{"formula": "4H-aluminium nitride", "case": "temp. 600 K", "xc": "r2SCAN", "frequency below which heat is carried in 100 nm grains (50%) [cm-1]": 275, "frequency below which heat is carried in 100 nm grains (90%) [cm-1]": 487}
{"formula": "MnAl2TiO6", "sg": "R3", "case": "temp. 300 K", "xc": "r2SCAN+U", "frequency below which heat is carried in 100 nm grains (50%) [cm-1]": 113, "frequency below which heat is carried in 100 nm grains (90%) [cm-1]": 314}
{"formula": "AlGeTe", "sg": "R-3m", "case": "at 300 K", "xc": "r2SCAN+rVV10", "frequency below which heat is carried in 100 nm grains (50%) [cm-1]": 74, "frequency below which heat is carried in 100 nm grains (90%) [cm-1]": 120}
{"formula": "LaAu2(SO4)4", "sg": "C2/m", "case": "at 600 K", "xc": "r2SCAN", "frequency below which heat is carried in 100 nm grains (50%) [cm-1]": 45, "frequency below which heat is carried in 100 nm grains (90%) [cm-1]": 431}
{"formula": "BeCdSn2P4", "sg": "I-4", "case": "temp. 600 K", "xc": "r2SCAN", "frequency below which heat is carried in 100 nm grains (50%) [cm-1]": 58, "frequency below which heat is carried in 100 nm grains (90%) [cm-1]": 114}
{"formula": "Ba2AlH7", "sg": "C2/c", "case": "temp. 600 K", "xc": "r2SCAN", "frequency below which heat is carried in 100 nm grains (50%) [cm-1]": 44, "frequency below which heat is carried in 100 nm grains (90%) [cm-1]": 93}
{"formula": "barium cuprate", "sg": "Cmcm", "case": "temp. 600 K", "xc": "r2SCAN", "frequency below which heat is carried in 100 nm grains (50%) [cm-1]": 68, "frequency below which heat is carried in 100 nm grains (90%) [cm-1]": 250}
{"formula": "ordered Mg0.2Zn0.8Se", "sg": "P3m1", "case": "temp. 300 K", "xc": "r2SCAN", "frequency below which heat is carried in 100 nm grains (50%) [cm-1]": 65, "frequency below which heat is carried in 100 nm grains (90%) [cm-1]": 119}